Computed values

Sr2CaI6, sheet by HSE → IP 7.56 eV
RbBrF2 (R-3m), (11-20) surface plane, 6.8-Å-thick slab by HSE12s → IP 6.99 eV
Cd3HgS3Se (Cm), (010) surface plane, 4.2-Å-thick slab by LDA → IP 6.04 eV
Zn2SnSiAs4 (I-42m), (100) surface plane, 8.5-Å-thick slab by HISS → IP 5.59 eV
Sn2Si5 (C2/m), (001) surface plane, d_slab = 9.2 Å, hydrogen termination by r²SCAN+rVV10 → IP 4.69 eV
MgBeZn2O4 (I-42m), (100) surface plane, 6.6-Å-thick slab by BEEF-vdW → IP 6.51 eV
BaOsF6 (R-3), (11-20) surface plane, 3.7-Å-thick slab by r²SCAN+D3(BJ)-ATM → IP 5.33 eV
ZrSnS2Se2 (Pmn2_1), atomically thin sheet, layer number N = 1 by MS-B86bl → IP 6.22 eV
VNbO4 (C2/m), (110) surface, 3.7 Å film by r²SCAN → IP 5.23 eV
BaCuBiSe3 (P2_1/m), (010) surface plane, 8.3-Å-thick slab by GGA-PBEsol → IP 4.54 eV
Ga2NP (Cm), (010) surface plane, 8.8-Å-thick slab by LDA → IP 5.15 eV
aluminum selenide (Imm2), (110) surface plane, 18.1-Å-thick slab by HSE → IP 6.81 eV